Calculations on Ba$_{2}$MnAuTe$_{2}$F$_{3}$ [P$\bar{3}$m1] with r²SCAN+rVV10 yield a calculated E$_{g}$^dir of 0.27 eV.
With HSE06, we obtain for Sr$_{3}$La$_{2}$Sb$_{4}$ [Pc] a calculated E$_{g}$^dir of 0.63 eV and a density ρ of 5.39 g/cc.
With HSE06, we obtain for terbium orthoferrite [R3c] (remark: 4f levels left out) a calculated E$_{g}$^dir of 3.99 eV and a calculated electronic band gap E$_{g}$ with SOC included of 3.94 eV.
With HSEsol, we obtain for (NO$_{2}$)$_{2}$Zr$_{4}$(NO$_{3}$)(PO$_{4}$)$_{2}$(OH)F$_{10}$ [P1] a calculated E$_{g}$^dir of 4.23 eV, a calculated electronic band gap E$_{g}$ with SOC included of 4.23 eV, a density ρ of 2.30 g/cc and a formation energy ΔE$_{cp}$ relative to the most competing phases of 68 meV/atom.
With r²SCANh, we obtain for ZnCoO2 [Pna21] a calculated E$_{g}$^dir of 1.52 eV and a density ρ of 5.52 g/cc.
Calculations on HfTi2Ge3F18 [P-1] with HSE06 yield a calculated E$_{g}$^dir of 5.17 eV.
With r²SCAN+U+rVV10, we obtain for BiFe$_{3}$O$_{6}$ [Pna2$_{1}$] a calculated E$_{g}$^dir of 1.81 eV.
Calculations on mercury(II) telluride [Pnnm] with r²SCAN+rVV10 yield a calculated E$_{g}$^dir of 0.63 eV. Measurements on HgTe (F-43m) find a band gap of 0.0 eV (300 K).